DFT results

DFT-r2SCAN gives trigonal Si$_4$C$_3$Ge (P3m1) a near-Fermi-level density of states (DOS, window half-width ≈ 0.2 eV) of 0.197 states/eV per atom. DFT (LDA) gives MnRuAs (P-62m) (at 1.5 GPa) a near-Fermi-level density of states (DOS, window half-width ≈ 0.2 eV) of 0.698 states/eV per atom, a spin polarization near E$_F$ of -13.99 % and a highest spin moment of any atom of 3.261 Bohr magnetons.